metal–ferroelectric–metal stack (P4mm KNbO$_{3}$ (001) film, NiAl (001) electrodes with Ni termination, short-circuited), 16 cation planes thick, ending in NbO2 below and KO above, CsCl-type NiAl strained to fit the film, abrupt single-domain model, polarized toward the top interface, at the interface that the polarization points toward / r2SCAN+rVV10 (remark: not checked against measurements) / density of atomic contacts across the interface between film-side O and electrode-side Ni: 6.3 per nm² / shortest contact distance between film O and electrode Ni atoms: 2.00 Å / mean contact distance d(O_film–Ni_electrode): 2.00 Å / density of atomic contacts across the interface between film-side K and electrode-side Ni: 31.7 per nm² / shortest contact distance between film K and electrode Ni atoms: 2.51 Å / mean contact distance d(K_film–Ni_electrode): 3.34 Å